First-principles data

## Si in Fd-3m, #227, decohesion at a (111) layer of interstitial copper atoms, Cu areal density 1.95 nm⁻², i.e. 1 per 4 in-plane primitive cells, uncharged cell, interlayer spacing 2.36 Å at the cut
HSE06 on r2SCAN geometries results
remark: not checked against measurements; may depend on the slab's thickness; less certain, as the guest may lift the face's reconstruction
E_seg per Cu atom (bulk → relaxed cleavage surface, negative values weaken cohesion): -1.54 eV
relative change in relaxed work of separation with respect to the pure crystal: -15.7 %